Simulation summary

When the surface reaction cyclo[C(C)CCC(C)CHCH](a) → CCCHCHC(C)CC(a) on the Ru(10$\bar{1}$5) facet is calculated with r²SCAN+rVV10//rev-vdW-DF2 (remark: the same calculation in rev-vdW-DF2 missed its lab check), the activation energy from the adsorbed reactant is 1.28 eV.

We ran rev-vdW-DF2 on *SiHCl → *SiH + *Cl over Mo(321) (remark: this method missed its lab check) and found that its activation energy from the adsorbed reactant is 0.07 eV.

When *CH$_{3}$N → *CH$_{3}$ + *N over Rh(111) is calculated with RPBE//rev-vdW-DF2, the activation energy from the adsorbed reactant is 1.68 eV.

We ran optB88-vdW//rev-vdW-DF2 on *CH$_{2}$CH$_{2}$CH$_{2}$C → *CHCH$_{2}$CH$_{2}$C + *H over Ir(111) (remark: the same calculation in rev-vdW-DF2 missed its lab check) and found that its activation energy from the adsorbed reactant is 0.61 eV.

We ran r²SCAN+rVV10//rev-vdW-DF2 on *Co(C$_{2}$H$_{5}$)Cl → *Co(C$_{2}$H$_{4}$)Cl + *H over Co(0001) (remark: the same calculation in rev-vdW-DF2 missed its lab check) and found that its activation energy from the adsorbed reactant is 0.56 eV.